First-principles data

PBEsol+D3(BJ) gives Al2TeSe4 [I4/m] an average volume per atom of 23.8 Å³/atom. PET-OMAD-S (machine-learned potential) gives Sc6RuTeSe [P-6] an average volume per atom of 20.3 Å³/atom. PET-OMat-S (machine-learned potential) gives tetragonal Ti5TaIn4 [P4/mmm] an average volume per atom of 19.0 Å³/atom. LDA gives ScGeBiTe4 [R3m] an average volume per atom of 28.8 Å³/atom. r2SCAN predicts that Mg5S3Te2 [Immm] has an average volume per atom of 21.1 Å³/atom. MACE-MPA-0 (machine-learned potential) predicts that trigonal In2Sn7 [P-31m] has an average volume per atom of 27.5 Å³/atom. PET-MAD-S 1.6 (machine-learned potential) predicts that tetragonal Ti4NbVSi4 [P4/m] has an average volume per atom of 14.9 Å³/atom. PET-OMat-S (machine-learned potential) gives MnFe6Ga [P-6m2] an average volume per atom of 11.5 Å³/atom.